Simulation summary

We ran PBEsol+U on a neutral O vacancy in AmO2 in Fm-3m (24-atom cell) (remark: doubtful) and found that its density of states within about 0.4 eV of the Fermi level is 0.483 states/eV per atom and its spin polarisation near the Fermi level is 99.99 %.